Calculated properties

Crystal & Case & Theory & Remark & Result \\
\hline
the reaction Al(CH3)3Cl* + Rh(CO)2* → Al(CH3)2Cl* + Rh(CH3)(CO)2* on Rh(111) & - & harmonic transition-state theory on optB88-vdW//rev-vdW-DF2 & the same calculation in rev-vdW-DF2 missed its lab check on barriers; a pose with a barely broken bond is lower; the barrier may be too low, as DFT didn't follow the whole path; only an estimate, as no saddle converged & base-10 logarithm of the per-site forward rate constant in s⁻¹ at 200 °C and unit coverages 10.6; base-10 logarithm of the per-site forward rate constant in s⁻¹ at 300 °C and unit coverages 10.9; base-10 logarithm of the per-site forward rate constant in s⁻¹ at 400 °C and unit coverages 11.1 \\
CH$_{2}$C(O)CHC(C)O(a) → CH$_{2}$C(CH)O(a) + CCO(a) on the ruthenium (10-11) surface & - & harmonic transition-state theory on r²SCAN+rVV10//rev-vdW-DF2 & the same calculation in rev-vdW-DF2 missed its lab check on barriers & log10 of the forward rate coefficient in s⁻¹ at 200 °C 1.1; log10 of the forward rate coefficient in s⁻¹ at 300 °C 3.4; log10 of the forward rate coefficient in s⁻¹ at 400 °C 5.1; log10 of the reverse reaction rate per site in s⁻¹ at unit coverages and 300 °C 2.8 \\
elementary step MoO$_{2}$Br$_{2}$* → MoOBr$_{2}$* + O* on H-covered Mo(110) with 10.7 preadsorbed H atoms per nm² & simulation cell of 1.12 nm² in the surface plane & harmonic transition-state theory on r²SCAN+rVV10//rev-vdW-DF2 & the same calculation in rev-vdW-DF2 missed its lab check on clean surfaces' barriers; it may split as it lands; the layer rearranges into a higher form than its reference, and a lower one may exist; may be too fast, as any rise to the separated fragments isn't counted & log10 of the forward rate coefficient in s⁻¹ at 200 °C 7.6; log10 of the forward rate coefficient in s⁻¹ at 300 °C 8.5; log10 of the forward rate coefficient in s⁻¹ at 400 °C 9.1 \\
reaction Al(N(CH3)2)(acac)* → Al(N(CH3)2)* + acac* on Al-terminated RuAl(100) & acac: acetylacetonate & harmonic transition-state theory on optB88-vdW//rev-vdW-DF2 & the same calculation in rev-vdW-DF2 missed its lab check on barriers & log10 of the forward rate coefficient in s⁻¹ at 200 °C -3.5; log10 of the forward rate coefficient in s⁻¹ at 300 °C -0.5; log10 of the forward rate coefficient in s⁻¹ at 400 °C 1.6; log10 of the reverse reaction rate per site in s⁻¹ at unit coverages and 300 °C 10.9 \\
step in which adsorbed Al(CH3)3 and adsorbed TiI4 react to give adsorbed Al(CH3)3I and adsorbed TiI3 on Al-terminated Al3Ti(110) & - & harmonic transition-state theory on optB88-vdW//rev-vdW-DF2 & the same calculation in rev-vdW-DF2 missed its lab check on barriers; close to its periodic image, so may depend on the cell's size; the path may rise further; a much lower path may exist; only an estimate, as no saddle converged & base-10 logarithm of the per-site forward rate constant in s⁻¹ at 200 °C and unit coverages -5.1; base-10 logarithm of the per-site forward rate constant in s⁻¹ at 300 °C and unit coverages -2.0; base-10 logarithm of the per-site forward rate constant in s⁻¹ at 400 °C and unit coverages 0.2; log10 of the reverse reaction rate per site in s⁻¹ at unit coverages and 300 °C -2.3 \\
Al(CH$_{2}$CHCH$_{2}$)Cl* dissociation to Al(CH$_{2}$CHCH$_{2}$)* + Cl* on the CoAl(110) surface exposing both Al and Co & - & harmonic transition-state theory on optB88-vdW//rev-vdW-DF2 & the same calculation in rev-vdW-DF2 missed its lab check on barriers & log10 of the forward rate coefficient in s⁻¹ at 200 °C 8.6; log10 of the forward rate coefficient in s⁻¹ at 300 °C 9.2; log10 of the forward rate coefficient in s⁻¹ at 400 °C 9.6; log10 of the reverse reaction rate per site in s⁻¹ at unit coverages and 300 °C 11.3 \\
the reaction SiHN(C(CH3)(NCH3))(CH3)* → SiN(C(CH3)(NCH3))(CH3)* + H* on Ru/Si-terminated CsCl-type RuSi(110) & - & harmonic transition-state theory on r²SCAN+rVV10//rev-vdW-DF2 & the same calculation in rev-vdW-DF2 missed its lab check on barriers & log10 of the forward rate coefficient in s⁻¹ at 200 °C -1.3; log10 of the forward rate coefficient in s⁻¹ at 300 °C 1.0; log10 of the forward rate coefficient in s⁻¹ at 400 °C 2.5; log10 of the reverse reaction rate per site in s⁻¹ at unit coverages and 300 °C 3.3 \\
the reaction C2H4* → CH2CH* + H* on Ir(111) precovered with 3.9 C per nm² & 1.03 nm² cell & harmonic transition-state theory on rev-vdW-DF2 & this method missed its lab check on clean surfaces' barriers; the search may have missed a lower arrangement of the layer & log10 of the forward rate coefficient in s⁻¹ at 200 °C 9.2; log10 of the forward rate coefficient in s⁻¹ at 300 °C 9.9; log10 of the forward rate coefficient in s⁻¹ at 400 °C 10.3 \\
fragmentation Ta(HBr)NBr(a) → TaNBr(a) + HBr(a) on (10-11)-oriented ε-TaN with nitrogen termination & - & harmonic transition-state theory on RPBE//rev-vdW-DF2 & - & log10 of the forward rate coefficient in s⁻¹ at 200 °C 11.9; log10 of the forward rate coefficient in s⁻¹ at 300 °C 12.1; log10 of the forward rate coefficient in s⁻¹ at 400 °C 12.2; log10 of the reverse reaction rate per site in s⁻¹ at unit coverages and 300 °C 9.5 \\
CH$_{3}$C(CH$_{3}$)N* dissociation to CH$_{3}$C(CH$_{2}$)N* + H* on the NiSi(111) surface exposing both Ni and Si & - & harmonic transition-state theory on RPBE//rev-vdW-DF2 & - & log10 of the forward rate coefficient in s⁻¹ at 200 °C 5.5; log10 of the forward rate coefficient in s⁻¹ at 300 °C 6.9; log10 of the forward rate coefficient in s⁻¹ at 400 °C 7.9; log10 of the reverse reaction rate per site in s⁻¹ at unit coverages and 300 °C 2.8 \\
the reaction CCCCC* → CCCC* + C* on Ni-terminated δ-Ni2Si(100) (axes b < a < c) & - & harmonic transition-state theory on rev-vdW-DF2 & this method missed its lab check on barriers & log10 of the forward rate coefficient in s⁻¹ at 200 °C -1.0; log10 of the forward rate coefficient in s⁻¹ at 300 °C 1.4; log10 of the forward rate coefficient in s⁻¹ at 400 °C 3.1; log10 of the reverse reaction rate per site in s⁻¹ at unit coverages and 300 °C 6.3 \\
formation of Mo(NH)(CO)$_{4}$* and H* from Mo(NH$_{2}$)(CO)$_{4}$* on the Mo/N-terminated β-Mo$_{2}$N(001) slab & - & harmonic transition-state theory on r²SCAN+rVV10//rev-vdW-DF2 & the same calculation in rev-vdW-DF2 missed its lab check on barriers; only an estimate, as no saddle converged & log10 of the forward rate coefficient in s⁻¹ at 200 °C 3.4; log10 of the forward rate coefficient in s⁻¹ at 300 °C 5.3; log10 of the forward rate coefficient in s⁻¹ at 400 °C 6.7; log10 of the reverse reaction rate per site in s⁻¹ at unit coverages and 300 °C 3.3 \\
the reaction Co(NO)* → Co* + NO* on Co/Si-terminated CoSi(100) & - & harmonic transition-state theory on RPBE//rev-vdW-DF2 & an earlier saddle may be higher & log10 of the forward rate coefficient in s⁻¹ at 200 °C 5.8; log10 of the forward rate coefficient in s⁻¹ at 300 °C 7.0; log10 of the forward rate coefficient in s⁻¹ at 400 °C 7.9; log10 of the reverse reaction rate per site in s⁻¹ at unit coverages and 300 °C 9.4 \\
the reaction SiH2OC(CH3)(CHC(CH3)(O))* → SiHOC(CH3)(CHC(CH3)(O))* + H* on Si-terminated IrSi(011) (axes b < a < c) & - & harmonic transition-state theory on optB88-vdW//rev-vdW-DF2 & the same calculation in rev-vdW-DF2 missed its lab check on barriers & log10 of the forward rate coefficient in s⁻¹ at 200 °C 11.8; log10 of the forward rate coefficient in s⁻¹ at 300 °C 12.0; log10 of the forward rate coefficient in s⁻¹ at 400 °C 12.2; log10 of the reverse reaction rate per site in s⁻¹ at unit coverages and 300 °C 10.4 \\
*CCHCHO → *CCHCO + *H over Cu(111) & - & harmonic transition-state theory on r²SCAN+rVV10//rev-vdW-DF2 & the same calculation in rev-vdW-DF2 missed its lab check on barriers & log10 of the forward rate coefficient in s⁻¹ at 200 °C 3.3; log10 of the forward rate coefficient in s⁻¹ at 300 °C 5.0; log10 of the forward rate coefficient in s⁻¹ at 400 °C 6.3; log10 of the reverse reaction rate per site in s⁻¹ at unit coverages and 300 °C 10.2 \\
Al(CH$_{3}$)F$_{2}$_ad → Al(CH$_{3}$)F_ad + F_ad on Al-terminated γ-TiAl (110) & - & harmonic transition-state theory on RPBE//rev-vdW-DF2 & - & log10 of the forward rate coefficient in s⁻¹ at 200 °C 7.1; log10 of the forward rate coefficient in s⁻¹ at 300 °C 8.2; log10 of the forward rate coefficient in s⁻¹ at 400 °C 8.9; log10 of the reverse reaction rate per site in s⁻¹ at unit coverages and 300 °C 11.6; log10 of the reactive uptake coefficient per gas-surface collision at T = 300 °C 0.0 \\
reaction Mo((CH3)3CN)2(N(CH3)2)2* → Mo(CH3C(CH2)(CH3)N)((CH3)3CN)(N(CH3)2)2* + H* on Si-terminated hexagonal MoSi2(10-11) & - & harmonic transition-state theory on rev-vdW-DF2 & this method missed its lab check on barriers; a lower path, on which other bonds change too, may exist & log10 of the forward rate coefficient in s⁻¹ at 200 °C -1.7; log10 of the forward rate coefficient in s⁻¹ at 300 °C 0.8; log10 of the forward rate coefficient in s⁻¹ at 400 °C 2.6; log10 of the reverse reaction rate per site in s⁻¹ at unit coverages and 300 °C -4.8; log10 of the reactive uptake coefficient per gas-surface collision at T = 300 °C -3.9 \\
elementary step *PH → *H + *P on the Al-terminated (001) surface of θ-phase CuAl$_{2}$ & - & harmonic transition-state theory on r²SCAN+rVV10//rev-vdW-DF2 & the same calculation in rev-vdW-DF2 missed its lab check on barriers & log10 of the forward rate coefficient in s⁻¹ at 200 °C 8.4; log10 of the forward rate coefficient in s⁻¹ at 300 °C 9.2; log10 of the forward rate coefficient in s⁻¹ at 400 °C 9.7; log10 of the reverse reaction rate per site in s⁻¹ at unit coverages and 300 °C 6.8 \\
reaction SiH2Cl2* → SiH2Cl* + Cl* on Si-terminated ZrSi2(021) (axes c < a < b) & - & harmonic transition-state theory on RPBE//rev-vdW-DF2 & DFT didn't follow the whole path; the reactant is unbound in this method, so this means little & log10 of the forward rate coefficient in s⁻¹ at 200 °C 9.4; log10 of the forward rate coefficient in s⁻¹ at 300 °C 9.9; log10 of the forward rate coefficient in s⁻¹ at 400 °C 10.2 \\
Al(CH$_{2}$CHCH$_{2}$)Cl* dissociation to Al(CH$_{2}$CHCH$_{2}$)* + Cl* on the RhAl(110) surface exposing both Al and Rh & - & harmonic transition-state theory on r²SCAN+rVV10//rev-vdW-DF2 & the same calculation in rev-vdW-DF2 missed its lab check on barriers & log10 of the forward rate coefficient in s⁻¹ at 200 °C 7.1; log10 of the forward rate coefficient in s⁻¹ at 300 °C 8.2; log10 of the forward rate coefficient in s⁻¹ at 400 °C 9.0; log10 of the reverse reaction rate per site in s⁻¹ at unit coverages and 300 °C 11.5 \\
reaction NH* → H* + N* on Al/Ni-terminated NiAl(110) precovered with 10.7 O per nm² & simulation cell of 0.94 nm² in the surface plane & harmonic transition-state theory on rev-vdW-DF2 & this method missed its lab check on clean surfaces' barriers; the surface itself rearranges; the layer rearranges into a higher form than its reference, and a lower one may exist & log10 of the forward rate coefficient in s⁻¹ at 200 °C 1.8; log10 of the forward rate coefficient in s⁻¹ at 300 °C 3.8; log10 of the forward rate coefficient in s⁻¹ at 400 °C 5.3 \\
the reaction CCN* → C2* + N* on Si-terminated PtSi(011) (axes b < a < c) & - & harmonic transition-state theory on r²SCAN+rVV10//rev-vdW-DF2 & the same calculation in rev-vdW-DF2 missed its lab check on barriers; the surface itself rearranges & log10 of the forward rate coefficient in s⁻¹ at 200 °C -22.9; log10 of the forward rate coefficient in s⁻¹ at 300 °C -16.6; log10 of the forward rate coefficient in s⁻¹ at 400 °C -12.1; log10 of the reverse reaction rate per site in s⁻¹ at unit coverages and 300 °C -0.3 \\
*SiH$_{3}$OH → *SiH$_{2}$OH + *H over W(110) & - & harmonic transition-state theory on rev-vdW-DF2 & this method missed its lab check on barriers; it probably has a faster way to split & log10 of the forward rate coefficient in s⁻¹ at 200 °C 12.9; log10 of the forward rate coefficient in s⁻¹ at 300 °C 13.0; log10 of the forward rate coefficient in s⁻¹ at 400 °C 13.0; log10 of the reverse reaction rate per site in s⁻¹ at unit coverages and 300 °C 9.6; log10 of the reactive uptake coefficient per gas-surface collision at T = 300 °C 0.0 \\
Ta((CH$_{3}$)$_{3}$CN)* → Ta* + (CH$_{3}$)$_{3}$CN* on the Al-terminated Al$_{3}$Ta(110) surface & - & harmonic transition-state theory on r²SCAN+rVV10//rev-vdW-DF2 & the same calculation in rev-vdW-DF2 missed its lab check on barriers; the saddle has no imaginary mode on a rigid slab; a much lower path may exist; an earlier saddle may be higher & log10 of the forward rate coefficient in s⁻¹ at 200 °C -4.2; log10 of the forward rate coefficient in s⁻¹ at 300 °C -1.5; log10 of the forward rate coefficient in s⁻¹ at 400 °C 0.4; log10 of the reverse reaction rate per site in s⁻¹ at unit coverages and 300 °C 6.2 \\
reaction Ir(EtCp)(cod)* → Ir(cyclo[CH2CH2CHCHCH2CHCHCH])(EtCp)* + H* on Al/Ir-terminated IrAl(110) precovered with 4.5 Al per nm² & 1.79 nm² cell, cod: 1,5-cyclooctadiene & harmonic transition-state theory on rev-vdW-DF2 & this method missed its lab check on clean surfaces' barriers; may be too fast, as any rise to the separated fragments isn't counted & log10 of the forward rate coefficient in s⁻¹ at 200 °C 5.4; log10 of the forward rate coefficient in s⁻¹ at 300 °C 6.8; log10 of the forward rate coefficient in s⁻¹ at 400 °C 7.8; log10 of the reactive uptake coefficient per gas-surface collision at T = 300 °C 0.0 \\
surface reaction TiBr$_{4}$_ads → TiBr$_{3}$_ads + Br_ads on C54-type TiSi$_{2}$(131) terminated by both Si and Ti atoms (axis convention a < b < c) & - & harmonic transition-state theory on RPBE//rev-vdW-DF2 & it probably has a faster way to split & log10 of the forward rate coefficient in s⁻¹ at 200 °C 11.6; log10 of the forward rate coefficient in s⁻¹ at 300 °C 11.8; log10 of the forward rate coefficient in s⁻¹ at 400 °C 11.9; log10 of the reverse reaction rate per site in s⁻¹ at unit coverages and 300 °C 0.0; log10 of the reactive uptake coefficient per gas-surface collision at T = 300 °C 0.0 \\
cleavage of hydrogen from surface-bound SiH$_{2}$OH, with SiHOH and H both staying adsorbed, on Mo$_{3}$Si(110) terminated by silicon & - & harmonic transition-state theory on RPBE//rev-vdW-DF2 & - & log10 of the forward rate coefficient in s⁻¹ at 200 °C 11.6; log10 of the forward rate coefficient in s⁻¹ at 300 °C 11.9; log10 of the forward rate coefficient in s⁻¹ at 400 °C 12.1 \\
formation of BN(C(CH$_{3}$)(NCH(CH$_{3}$)$_{2}$))(CH(CH$_{3}$)$_{2}$)* and H* from BHN(C(CH$_{3}$)(NCH(CH$_{3}$)$_{2}$))(CH(CH$_{3}$)$_{2}$)* on the (0001) surface of cobalt & - & harmonic transition-state theory on optB88-vdW//rev-vdW-DF2 & the same calculation in rev-vdW-DF2 missed its lab check on barriers & log10 of the forward rate coefficient in s⁻¹ at 200 °C 8.3; log10 of the forward rate coefficient in s⁻¹ at 300 °C 9.0; log10 of the forward rate coefficient in s⁻¹ at 400 °C 9.6; log10 of the reverse reaction rate per site in s⁻¹ at unit coverages and 300 °C 6.2 \\
CH$_{2}$N* dissociation to HCN* + H* on the Al$_{3}$Sc(111) surface exposing both Al and Sc & - & harmonic transition-state theory on rev-vdW-DF2 & this method missed its lab check on barriers & log10 of the forward rate coefficient in s⁻¹ at 200 °C 3.6; log10 of the forward rate coefficient in s⁻¹ at 300 °C 5.2; log10 of the forward rate coefficient in s⁻¹ at 400 °C 6.3; log10 of the reverse reaction rate per site in s⁻¹ at unit coverages and 300 °C 6.4 \\